Computed values

| Crystal | Space group | Case | Method | Remark | Result |
|---|---|---|---|---|---|
| low-density a-InGaZnO₄ model with ρ = 5.24 g·cm⁻³ | - | In atom (with a share of the trapped electrons; neighbours O at 2.10, 2.12 and 2.19 Å; nearest metal Zn at 2.53 Å; 1.8 Å from the defect) at an O vacancy (charge 0; the missing O was bonded to 2 In and 1 Zn; nearest metals In at 1.8 Å, Zn at 2.1 Å, In at 2.5 Å, Ga at 3.1 Å and Ga at 3.6 Å) | r2SCAN | not checked against measurements; a learned potential made the glass; with the core hole its sign may differ | initial-state In 1s binding-energy shift (relative to its element's mean in the defect-free film) 0.49 eV; initial-state In 1s binding-energy shift (relative to the same atom without the defect) 0.23 eV |
| the reaction CH2OH* → CHOH* + H* on Mo(111) | - | - | RPBE//rev-vdW-DF2 | - | activation barrier from the adsorbed reactant 0.67 eV |
| In-Ga-Zn oxide (amorphous, 10:1:1 metal atomic ratio) | - | Ga atom (bonded to 4 O; 3.80 Å from the defect) at an O vacancy (charge 0; the missing O was bonded to 3 In; nearest metals In at 1.4 Å, In at 2.1 Å, In at 2.2 Å, In at 3.2 Å and In at 3.6 Å) | r2SCAN | such values missed their lab check; a learned potential made the glass | quadrupole coupling C_Q of ⁷¹Ga 13.4 MHz; field-gradient asymmetry η 0.74 |
| reaction Ir(CH2CHCHCH2)Cp(g) + N2H4(g) → Ir(s) + 9/2 C2H2(g) + 3 H2(g) + N2(g) | - | - | optB88-vdW//rev-vdW-DF2 | this method missed its lab check, putting depositions too far uphill | electronic reaction energy 8.20 eV; reaction free energy with each gas at 1 bar (200 °C) 2.48 eV; reaction free energy with each gas at 1 bar (300 °C) 1.50 eV; reaction free energy with each gas at 1 bar (400 °C) 0.51 eV |
| PO* on the Ni-terminated δ-Ni₂Si(100) surface (axes b < a < c) | - | - | rev-vdW-DF2 | - | net Bader charge on the adsorbate -0.90 e; work function change on adsorption (one adsorbate per 1.05 nm²) 0.13 eV; highest harmonic wavenumber of the adsorbate 473 cm-1 |
| missing O atom with H added, near the boundary of amorphous Al₂O₃ on amorphous InGaZnO₄ | - | d_int = 1.2 Å (in a-Al₂O₃, from interface #1) | r2SCAN | one site in one model; includes a wider rearrangement of the stack; a lower structure may be missing; the passivant doesn't stay bonded at the defect; binding against interstitial H probably comes from the glass's unlike sites, not an attraction; not checked against measurements | binding energy (positive if bound) relative to interstitial H 5.2 Å into the amorphous Al2O3 (Fermi level at mid-gap of amorphous InGaZnO4) 0.33 eV |
| thermal ALD of rhodium on Rh(111) with RhH(CO)₄ as the precursor and 1,3-cyclohexadiene as the co-reactant | - | doses: 10 Pa for 2 s then 100 Pa for 10 s, with 5 s purges, chd: 1,3-cyclohexadiene | a mean-field microkinetic model on RPBE//rev-vdW-DF2 (worse than guessing on published processes) | this model missed its lab check; the model has no sink for the precursor's carbon, so any that stays limits growth; unlimited, CVD-like growth from an endless supply of gas | net Rh growth per cycle (100 °C) 3200 atoms/nm² |
| distorted form of the adsorbate-free c-TaN(100) surface | - | C atom (bonded to O and 2 C) of intact adsorbed hexafluoroacetylacetone (enol), θ = 0.65 nm⁻² | r2SCAN ΔSCF on r2SCAN+rVV10 geometries | its lab check passed, but had no case like this; the thin slab distorts; the surface is metastable, as it has a lower form; the slab is probably too thin, so it may be 0.4 eV off | core-level C 1s binding energy (from the Fermi level, calibrated to one measured line) 286.53 eV |
| pristine C54-TiSi₂(001) | - | MoO2Cl2 adsorbed on a full inhibitor layer of ethanol (bound by EtOH → C2H5O* + H*; 5.1 per nm²), cell footprint 1.57 nm² | optB88-vdW//r2SCAN+rVV10 | not checked against measurements; it binds more strongly between the inhibitors; the slab has a lower form | molecular adsorption energy (negative if bound) -0.68 eV |
| free pair of neutral lithium and chlorine atoms | - | ΔE = E_pair − ΣE_atom, lowest electronic state identified | scalar-relativistic ωB97M-V | not checked against measurements | interaction energy (0.6 Å apart) 97.11 eV; interaction energy (0.7 Å apart) 61.32 eV; interaction energy (0.8 Å apart) 41.60 eV; interaction energy (0.9 Å apart) 29.05 eV; interaction energy (1 Å apart) 19.41 eV; interaction energy (1.1 Å apart) 11.86 eV |
| gaseous InH(OH) | - | name: hydrido(hydroxo)indium | PBE0-D3(BJ)//ωB97X-D3(BJ) | not checked against measurements | vertical ionization energy 8.10 eV; adiabatic ionization energy 7.12 eV; vertical electron affinity 1.24 eV; adiabatic electron affinity 1.64 eV; anion vertical detachment energy 2.02 eV |
| reaction Ni(Me-amd)2* → Ni(Me-amd)* + Me-amd* on Al/Ni-terminated NiAl(110) | - | Me-amd: N,N'-dimethylacetamidinate | r2SCAN+rVV10//rev-vdW-DF2 | this method puts whole depositions too far uphill | reaction energy (each species adsorbed separately) 0.05 eV |
| hydrogen-occupied oxygen vacancy (one H) in a-In-Ga-Zn-O, metal atomic ratio In:Ga:Zn = 1:3:6 | - | mean of 3 sites with 2 Ga + 2 Zn neighbors, E_F = E_CBM, relative to ½O₂ and ½H₂ | HSE06 | a learned potential made the glass; not checked against measurements | formation energy (charge +1) 3.59 eV |
| oxidative addition Co(CO)₃(g) + H₂O(g) → CoH(OH)(CO)₃(g) | - | - | transition-state theory with Eckart tunneling on PBE0-D3(BJ)//ωB97X-D3(BJ) | the same calculation in ωB97M-V missed its lab check on rates; may be far slower at low pressure | log10 of the rate constant in cm³ molecule⁻¹ s⁻¹ (100 °C, high-pressure limit) -26.9; log10 of the rate constant in cm³ molecule⁻¹ s⁻¹ (200 °C, high-pressure limit) -23.9; log10 of the rate constant in cm³ molecule⁻¹ s⁻¹ (300 °C, high-pressure limit) -21.8; log10 of the rate constant in cm³ molecule⁻¹ s⁻¹ (400 °C, high-pressure limit) -20.3 |
| wurtzite-type AlN with antimony substituted on 8.33% of the cation sites | - | relaxed lattice parameters and positions (zero stress), one Al₄₄Sb₄N₄₈ SQS, no configurational averaging | r2SCAN+rVV10 | - | volume per cation site 21.75 Å³; c/a ratio 1.621; mean internal parameter u 0.3892 |
| reaction of [Ru(H₂O)₆]³⁺ with C₂H₃N in water to yield [Ru(C₂H₃N)(H₂O)₅]³⁺ and H₂O | - | ligand, in any protonation state: acetonitrile | PBE0-D3(BJ)/SMD//B3LYP-D4 with 12 explicit outer waters | the same calculation in ωB97M-V/SMD missed its lab check; the method's mean absolute error on like measurements is 2.2 log units | log10 of the binding constant at 25 °C 8.0 |
| additional aluminum atom in the amorphous Al₃O₃N matrix | - | midgap Fermi level | r2SCAN | not checked against measurements; a learned potential made the glass | most stable charge state 3 e |
| the aqueous equilibrium [Ag(NH3)3]⁺ + NH3 ⇌ [Ag(NH3)4]⁺ | - | - | r2SCAN-D4/SMD//B3LYP-D4 with no outer waters | the same calculation in ωB97M-V/SMD missed its lab check; the method's mean absolute error on like measurements is 8.8 log units | log10 of the binding constant at 25 °C -1.7 |
| adsorbed Ir monomer on Cu(111) stretched biaxially by 1.5% | - | - | r2SCAN+rVV10 | not checked against measurements; functionals disagree on its spin | hopping diffusion barrier in the easiest direction 0.020 eV |
| In-Ga-Zn oxide (amorphous, 4:2:3 metal atomic ratio) | - | In atom (bonded to 5 O; 3.72 Å from the defect) at an O vacancy (charge +2; the missing O was bonded to 1 In, 1 Ga and 2 Zn; nearest metals Zn at 2.3 Å, Zn at 2.3 Å, Ga at 2.9 Å, Ga at 3.2 Å and In at 3.7 Å) | r2SCAN | not checked against measurements; a learned potential made the glass; includes a lasting rearrangement of the glass; without the cell's charged background, about 0.2 eV higher per unit of positive charge; with the core hole its sign may differ | initial-state In 1s binding-energy shift (relative to its element's mean in the defect-free film) 0.27 eV; initial-state In 1s binding-energy shift (relative to the same atom without the defect) 0.10 eV |
| gas-phase conversion of CrO₂Cl₂ to CrO₂(SiH₃)Cl via silylation by SiH₄ with release of HCl | - | - | ωB97X-D3(BJ) | a species has a lower, rearranged form | reaction entropy at 298 K and 1 bar 21.9 J/(mol K); zero-point contribution to the reaction enthalpy -3.5 kJ/mol |
| copper cluster containing 5 atoms on alpha-cristobalite SiO₂(101), single silanol density 4.9 per nm² | - | lowest-energy structure found, unreacted with the surface | r2SCAN+rVV10 | this method missed its lab check; may include a change of the surface itself; the flat form isn't level | binding energy per atom against isolated adatoms (positive if bound) 1.51 eV; energy to detach one atom as an isolated adatom 1.83 eV; energy per atom relative to the bulk metal 1.94 eV; binding energy per atom against free atoms (positive if bound) 2.19 eV; energy to split into adsorbed clusters of 3 and 2 atoms 1.60 eV |
| SiC | P6₃mc | 4H structure, (101̄1)[1̄21̄0] shear strain applied, other strain components free to relax | r2SCAN | - | strain normal to the plane (at 21% shear strain) 2.2 %; strain normal to the plane (at 24.5% shear strain) 2.8 %; strain normal to the plane (at 28% shear strain) 3.3 %; strain normal to the plane (at 31.5% shear strain) 3.8 %; strain normal to the plane (at 35% shear strain) 4.1 % |
| a-In-Ga-O (cation ratio In:Ga = 1:1) | - | O atom (neighbours Ga at 1.83 Å (which has 4 O), Ga at 1.83 Å (4 O), In at 2.27 Å (6 O)), defect-free, melt-quenched sample 3, broadened by 1 eV, energy scale aligned to the experimental peak of ZnO | r2SCAN with a full core hole | not checked against measurements; a learned potential made the glass | peak cross-section of the O K-edge absorption (1st of 3 peaks) 1.03 Mb; peak cross-section of the O K-edge absorption (2nd of 3 peaks) 0.79 Mb; peak cross-section of the O K-edge absorption (3rd of 3 peaks) 0.85 Mb |